[RPBE on rescaled PBEsol geometries] nickel monoaluminide (NiAl) in Pm-3m, (1 1 0) surface plane, reconstruction not included (remark: not checked against measurements): surface formation energy = 1.44 J m-2
[transition-state theory on RPBE] Mo monomer on a monolayer of Ir strained pseudomorphically to Cu(111) (remark: not checked against measurements; the added element's arrangement is assumed; the prefactor is assumed, and may be tenfold off): single-path hopping rate in the most favorable direction at 25 °C = 14000 s⁻¹, single-path hopping rate in the most favorable direction at 100 °C = 950000 s⁻¹, single-path hopping rate in the most favorable direction at 250 °C = 1.3e+08 s⁻¹, single-path hopping rate in the most favorable direction at 400 °C = 2.1e+09 s⁻¹
[ωB97M-V/SMD//B3LYP-D4 with no outer waters] [Al(C₂O₄)(OH)(H₂O)₃](aq), octahedral, singlet, ligand bound by 2 carboxyl O; ligand, in any protonation state: oxalate: intrinsic atomic orbital (IAO) charge of the Al atom = 1.48 e, intrinsic atomic orbital charge on the oxalate ligand = -1.46 e, mean IAO charge of the aqua ligands = 0.20 e, partial charge on the hydroxide ligand from intrinsic atomic orbital analysis = -0.63 e, IAO partial charge of the most positively charged hydrogen atom = 0.447 e
[r²SCAN+rVV10] wurtzite-type ZnO, (0001) epitaxial film, biaxial strain of +1%, spatially uniform P reversal passing through hexagonal BN-like layers: volume per cation at the transition state = 21.83 Å3, c/a ratio at the transition state = 1.458, theoretical band gap (at the transition state) = 1.44 eV